Calculations on N at a vacancy of Pt near Pt on Si's site in orthorhombic Pt1 Si1 (space group Pnma, #62) with RPBE (remark: not checked against measurements; the crystal distorts easily, so it may depend on the cell; may not be converged with the cell's size; may depend on the cell's size) yield a formation energy relative to that of off-center N on Si's site of -1.04 eV.